DFT results

r2SCAN with spin–orbit coupling run on sodium lithium indium fluoride (NaLiInF5) (space group C2/c, no. 15) finished: Eg (r2SCAN+SOC) = 5.91 eV